| crystal | symmetry | system | functional | remark | result | expt. |
|---|---|---|---|---|---|---|
| TiSn2Te6 | R-3 | - | HSE06+D3(BJ) | doubtful: it includes the strain energy of another functional's geometry | ΔHf -0.3 eV per atom | - |
| hexagonal SnAgY | P6_3mc | (0001)-plane biaxial strain: +3.6% | WC | - | D(E) averaged from about 0.2 eV below to about 0.2 eV above EF 0.189 states/eV per atom | - |
| tetragonal ordered In0.75Ga0.25Lu | P4/mmm | - | WC | - | D(E) averaged from about 0.2 eV below to about 0.2 eV above EF 0.725 states/eV per atom | - |
| MoO3-II | - | - | r2SCAN+rVV10 | - | minimum distance from Mo to its nearest neighbors 1.674 Å; longest Mo bond length in the first coordination shell 1.942 Å | - |
| Ag2AlFeCl6I2 | P1 | spins alternating (010) planes | HSE | - | calculated band gap 2.5 eV | - |
| trigonal Cu2SrGeO4 | P3_221 | - | r²SCAN | - | ΔHf -1.7 eV per atom | - |
| tetragonal InFe2Ti | P4/mmm | moments aligned in the same direction | TM | - | magnetic moment 0.2 μ_B/atom | - |
| cubic HfPo | F-43m | - | HSE | doubtful | average vF 2.633 10⁵ m/s | - |
| monoclinic PtTiTe4 | P2/m | - | HSE06+D3(BJ) | - | calculated band gap 0.0 eV | - |
| rhombohedral PtCsF6 | R-3m | uniaxially strained by -3% along [1-100], zero transverse strain | WC | - | strain energy 2.488 meV per atom; uniaxial stress (tension positive) -1.867 GPa | - |
| cubic Ru7Ag | Fm-3m | - | vdW-DF | - | ΔHf 0.4 eV per atom | - |
| hexagonal CuCN | P6mm | fixed AuCN cell | HSE06+D3 | - | lowest photon energy hν with α ≥ 10 μm⁻¹ 3.807 eV; reflectance R at λ = 589 nm 8.219 %; index of refraction n for 589 nm light 1.804; optical constant k at λ = 589 nm 0.000; index of refraction n for 193 nm light 1.477; optical constant k at λ = 193 nm 0.370 | unstrained CuCN (orthorhombic, C2221): refractive index 1.8 (at 589 nm, middle principal value) |